rev-vdW-DF2 gives HCOOH* → COOH* + H* on acac-precovered Ru(0001) (2.5 acac/nm²) (1.59 nm² cell, acac: acetylacetonate) (remark: the saddle is mainly another motion than the bond's breaking) a C-H distance in the transition state (breaking bond) of 1.30 Å, a magnitude of the transition state's imaginary frequency (rigid slab) of 37 cm-1, a net Bader charge on the adsorbate in the transition state of -0.45 e and a zero-point correction to the forward barrier of -0.10 eV.
G0W0@ωB97X-D3(BJ)//ωB97X-D3(BJ) predicts that gaseous BCl(OiPr) (name: chloro(isopropoxo)boron) (remark: not checked against measurements) has a binding energy of occupied level 19 (counted from the highest, with levels of like energy grouped) of 25.7 eV and a binding energy of occupied level 20 (counted from the highest, with levels of like energy grouped) of 32.3 eV.
r²SCAN gives In-site-doped In2O3 (Ia-3) with [Ce]/([Ce] + [In]) = 3.12% (9.5×10²⁰ cm⁻³) (ordered array of neutral impurities, 6 nearest-neighbor O, pure host's r2SCAN lattice, local symmetry 2, spin-orbit coupling neglected) (remark: the same calculation in HSE06 missed its lab check; another form is close in energy, and other methods may prefer it; the mass is rough, as the band is strongly mixed; dopant states pin the Fermi level, so the carrier count is an estimate) an optical effective mass of the electrons of 0.375 m_e and a unscreened plasma energy of 1.26 eV.
r2SCAN on HSE06 geometries predicts that Al on Hf's site next to interstitial Li in monoclinic HfO2 [P21/c] (charge +1, spin 1/2, about C1 symmetry, nucleus: Al with 5 O at 1.82 to 1.95 Å and 1 Li at 2.41 Å, part of the defect, 1.9 Å from the atom with the most spin) has a quadrupole coupling eQVzz/h of ²⁷Al of 4.45 MHz and a net spin on the atom (in its Voronoi cell) of -0.005 electrons.
DD-r2SCAN gives a substitutional C impurity at the Al site (C_Al) in aluminum nitride (total magnetization (μB): 1 for q = 0, 0 for q = -1) (remark: such values missed their lab check) a relaxation energy (charge 0, from the geometry of charge -1) of 1.81 eV, a Huang Rhys factor (charge 0, from the geometry of charge -1) of 37, an effective phonon energy (charge 0, along the 0/-1 configuration coordinate) of 46 meV, a relaxation energy (charge -1, from the geometry of charge 0) of 1.74 eV, a Huang Rhys factor (charge -1, from the geometry of charge 0) of 21 and an effective phonon energy (charge -1, along the 0/-1 configuration coordinate) of 80 meV.
PBEsol ΔSCF on r2SCAN+rVV10 geometries predicts that a C atom (bonded to H, C and N; one of 2 alike) of intact adsorbed imidazole on dimerized Si(100) (2×1) with a monolayer of Cl, one on each dimer atom (adsorbate coverage of 0.85 per nm²) (remark: not checked against measurements; a bond of the surface opens; less sure, as electrons probably drifted into a level that the hole pulls down) has a core-level C 1s binding-energy shift (relative to C bonded to H, C and N in gaseous imidazole, a mean over 2 such atoms) of 0.58 eV.
r²SCAN predicts that interstitial O in amorphous In-Ga-Zn-O with an In:Ga:Zn atomic ratio of 2:1:2 (charge -1, with O bonded to Zn at 1.96 Å, In at 2.10 Å, In at 2.11 Å, Zn at 2.11 Å) (remark: a learned potential made the glass) has a Bader charge of that O of -1.29 e.
harmonic transition-state theory on rev-vdW-DF2 gives the reaction MoH2Cp2* → MoH2(cyclo[CCHCHCHCH])(Cp)* + H* on Mo(111) (remark: this method missed its lab check on barriers; it probably has a faster way to split; only an estimate, as no saddle converged; further bonds break past the saddle) a log10 of the reaction probability per collision from the gas (300 °C) of 0.0.
r2SCAN molecular dynamics gives one impact of a neutral 25 eV Ar atom on Cl-covered GaN(0001), θ = 0.75 per top Ga atom (incidence ⊥ surface, Cl 1.42 Å off the incident axis at height 1.8 Å, Ga 0.16 Å off it at depth 0.1 Å, slab T = 0 K, depth from the top host atom (+ below, − above)) (remark: one trajectory, not a mean) a kinetic energy of the projectile (at 42.8 fs) of 8.81 eV, a kinetic energy of the projectile (at 49.3 fs) of 4.78 eV, a kinetic energy of the projectile (at 81.9 fs) of 1.90 eV, a kinetic energy of the projectile (at 118.4 fs) of 3.12 eV, a kinetic energy of the projectile (at 152.1 fs) of 3.40 eV and a kinetic energy of the projectile (at 185.8 fs) of 3.53 eV.
HSE06 ΔSCF on r2SCAN geometries predicts that the Ag interstitial (Ag_i) in corundum (aluminum oxide) (charge +1, atom: O with 4 Al at 1.89 to 2.12 Å and 1 Ag at 2.18 Å, 2.2 Å from the defect) (remark: such values missed their lab check; metastable, as the same atoms form a lower defect) has a core-level O 1s binding-energy shift (relative to the perfect crystal) of 0.17 eV.
optB88-vdW//rev-vdW-DF2 gives the CH2CO/Ir(100) adsorption system (remark: the same calculation in rev-vdW-DF2 missed its lab check on binding energies) a harmonic free energy of adsorption at 10 Pa (200 °C) of -0.88 eV, a harmonic free energy of adsorption at 10 Pa (300 °C) of -0.59 eV and a harmonic free energy of adsorption at 10 Pa (400 °C) of -0.31 eV.
GGA-PBEsol predicts that the band of the Si-F stretch of F bonded to Si (4 modes per cell) on amorphous SiO2 with 4.1 F atoms/nm² (slab model with a cell area of 1.5 nm²) (remark: not checked against measurements; one small patch, and a learned potential made the glass; rough, from few k-points) has an infrared intensity (per cell, summed over both in-plane directions) of 530 km/mol.
r²SCAN predicts that P_Si + H near the Si3N4/Si(001) interface (9.3 Å on the silicon side of interface no. 1) (remark: one site in one model; the passivant doesn't stay bonded at the defect; its depth differs with its charge; not checked against measurements) has a passivation reaction energy (negative if exothermic) exchanging atoms with H2 molecules (Fermi level at mid-gap of Si) of 1.15 eV.
r²SCAN predicts that a Ga atom (bonded to 5 O; 2.14 Å from the defect) at an O vacancy (charge +2; the missing O was bonded to 3 Ga; nearest metals Ga at 1.8 Å, Ga at 2.1 Å, Ga at 2.4 Å, Ga at 2.8 Å and Ga at 3.3 Å) in amorphous Ga2O3 (remark: such values missed their lab check; a learned potential made the glass; the structure isn't a minimum in HSE06; includes a lasting rearrangement of the glass) has a quadrupole coupling C_Q of ⁷¹Ga of 12.7 MHz and a field-gradient asymmetry η of 0.45.
optB86b-vdW on r2SCAN geometries predicts that La diffusion via vacancies in nickel disilicide [Fm-3m] (substituting for Si, as a complex with a vacant Si site) (remark: not checked against measurements) has a solute-vacancy binding energy (positive if they attract) of 2.77 eV.
HSE predicts that F on C's site next to P on C's site in 4H-SiC [P63mc] (4H polytype, charge +1, spin 1/2, on the quasi-cubic site of C and the quasi-cubic site of C, about C1 symmetry, nucleus: Si with 2 C at 1.86 to 1.89 Å, 1 P at 2.24 Å and 1 Si at 2.48 Å, 3.19 Å from the atom with the most spin) (remark: rough, as it's sensitive to the k-mesh; the isotropic part lacks core polarization) has an isotropic ²⁹Si hyperfine coupling a of -3.14 MHz and an axial ²⁹Si hyperfine coupling b (A∥ = a + 2b) of -6.43 MHz.
r²SCAN gives O on P's site next to Si on In's site in zinc-blende InP [F-43m] (charge +2, Cs symmetry, local vibrational mode: the highest of 7 found about its light atoms, mainly a stretch of Si-O) (remark: the defect has a further local mode, which wasn't calculated) an isotope shift of the harmonic wavenumber (¹⁸O in place of ¹⁶O at the defect's O) of -30.6 cm-1 and an isotope shift of the harmonic wavenumber (³⁰Si in place of ²⁸Si at the defect's Si) of -10.8 cm-1.
rev-vdW-DF2 predicts that subsurface interstitial F under the W(110) surface (the most weakly bound atom of an adsorbed layer of 10.5 F atoms/nm² (6 per cell), with the others left on the surface, most stable site up to 2.15 Å deep) has a vibrational frequency of F in the fixed host (lowest of three modes) of 259 cm⁻¹, a vibrational frequency of F in the fixed host (middle of three modes) of 446 cm⁻¹ and a vibrational frequency of F in the fixed host (highest of three modes) of 543 cm⁻¹.
r²SCAN gives an O atom (bonded to 3 Zn; 3.72 Å from the defect) at interstitial H (charge -1; as H on metal; nearest metals Zn at 1.6 Å, Zn at 1.8 Å, Zn at 3.1 Å, Zn at 3.2 Å and Ga at 3.3 Å) in gallium zinc oxide (amorphous, 1 Ga per 5 Zn) (remark: such values missed their lab check; a learned potential made the glass; usually not the lowest form at this charge) a quadrupole coupling C_Q of ¹⁷O of 4.72 MHz and a field-gradient asymmetry η of 0.27.
BEEF-vdW + harmonic transition-state theory on rescaled rev-vdW-DF2 geometries and vibrations gives F diffusion away from the bulk at the Si-terminated ZrSi2(021) surface (axes c < a < b, 1.6 F atoms/nm², from its most stable site 2.58 to 5.16 Å deep to that up to 2.58 Å deep) (remark: not checked against measurements; the saddle leads to a state with a displaced host atom) a log10 of the rate constant in s⁻¹ (200 °C) of 9.3, a log10 of the rate constant in s⁻¹ (300 °C) of 9.9 and a log10 of the rate constant in s⁻¹ (400 °C) of 10.4.
DD-RSH-CAM predicts that a substitutional As impurity at the Y site (As_Y) in YAG (YAG) has a distance from the As atom to its nearest neighbour, O (charge -2) of 2.10 Å and a displacement of the As atom from the lattice site (charge -2) of 0.93 Å.
rev-vdW-DF2 gives SiH3N(CH3)2 adsorbed on Si/Ti-terminated Ti5Si3(0001) (remark: this method missed its lab check on binding energies; the program warned about an electronic state) a harmonic free energy of adsorption at 10 Pa (200 °C) of -1.57 eV, a harmonic free energy of adsorption at 10 Pa (300 °C) of -1.27 eV and a harmonic free energy of adsorption at 10 Pa (400 °C) of -0.97 eV.
LAK on r2SCAN geometries predicts that Zn2SnO4 (P4122) with Sb at 3.1×10²¹ cm⁻³ on 25% of Sn sites (regularly spaced neutral dopants, constrained to the pristine r2SCAN cell, no SO coupling) (remark: not checked against measurements) has a band velocity relative to the undoped band's (corrected for the array's band folding, at the Fermi surface) of 0.93, a spectral weight kept by the unfolded band (at the Fermi surface) of 83 %, a share of the band on Sb (at the Fermi surface) of 21 % and a share of the band on the replaced atom before doping (at the Fermi surface) of 5.7 %.
r²SCAN predicts that Pd migration by the vacancy mechanism in NbN [P-6m2] (on N's site, paired with a vacancy of N) has a Bader charge of Pd (in the lowest state) of -0.90 e, a magnetic moment of Pd (in the lowest state) of 0 μB, a relaxation volume (in the lowest state) of 13.7 Å³, a shortest Pd-Nb distance (in the lowest state) of 2.37 Å and a shortest Pd-N distance (in the lowest state) of 2.66 Å.